DFT results

rev-vdW-DF2 predicts that ordered InTe₀.₂₅Se₀.₂₅S₀.₅ (space group Cm, #8) has an energy of formation of -0.47 eV per atom.
PBEsol predicts that a (112̄0)-oriented CGeNbSi surface (space group P3m1, #156) (7.3-Å-thick slab) (remark: doubtful) has a density of states within about 0.2 eV of the Fermi level of 0.349 states/eV per atom.
LDA gives FeMn (space group P4/mmm, #123) (remark: doubtful) a density of states within about 0.2 eV of the Fermi level of 1.502 states/eV per atom and a mean Fermi velocity of 3.253 10⁵ m/s.
LDA+U gives Al substituting for Ni in ilmenite NiTiO3 (space group R-3) (1 in 8) a net spin moment of the cell of 13 μB and a largest spin moment on one atom of 1.658 μB.